Computed values

Si: silicon with 2 P added and 3 Si removed, structure 47dc16 / PBEsol / energy from the start -0.22 eV